1. Gd2GeO5 (P2_1/c): r²SCAN G-modulus 47.6 GPa, E-modulus 125 GPa, Poisson ratio 0.32, density ρ 7.10 g/cm³, bulk modulus 101 GPa, universal elastic anisotropy index 1.5; vs observed: density 7.07 g/cm³
2. intermetallic NiCu8 (I4/mmm): r²SCAN elastic stiffness constant C11 274 GPa, elastic stiffness constant C12 87.9 GPa, elastic stiffness constant C13 151 GPa, elastic stiffness constant C33 212 GPa, elastic stiffness constant C44 103 GPa, elastic stiffness constant C66 32.9 GPa
3. Y3Ga5SiO14 (P3): HSE calculated direct band gap 5.48 eV, calculated Eg^SOC 5.46 eV
4. V6MnGe (vanadium manganese germanide) (Pm-3): r²SCAN formation energy per atom -0.23 eV atom⁻¹
5. ErNi2Ge2 (erbium nickel germanide) (I4/mmm): r²SCAN (remark: metallic, and in good metals electrons carry most of the heat) electronic thermal conductivity from the Wiedemann–Franz law at room temperature 32 W m-1 K-1, ratio of bulk to shear moduli (K/G) 2.52, longitudinal sound velocity vL 4.73 km s⁻¹, shear wave velocity 2.41 km s⁻¹, average elastic wave velocity vm 2.70 km s⁻¹, T_Debye 322 K, minimal lattice thermal conductivity (k_min) 0.85 W m-1 K-1
6. intermetallic LaIn2Ga2 (I4/mmm): r²SCAN reflectivity (450 nm) 64 %, reflectivity (550 nm) 59 %, reflectivity (633 nm) 57 %, reflectivity (650 nm) 58 %
7. ZnCo3O7 (zinc cobalt oxide) (R-3): r2SCAN+U average QTAIM atomic volume of Zn 10.5 Å³, average QTAIM atomic volume of Co 6.7 Å³, average QTAIM atomic volume of O 11.6 Å³
8. Fe5Ga3Si2 (Cmcm): r²SCAN plasma frequency ωp 3.22 eV, √⟨v_F²⟩ 3.43 ×10⁵ m/s, resistivity–mean free path product (ρλ) 18.1 ×10⁻¹⁶ Ω m², ωp,min 1.94 eV, max. plasma freq. 4.37 eV, ρλ along the most favorable axis 11.0 ×10⁻¹⁶ Ω m²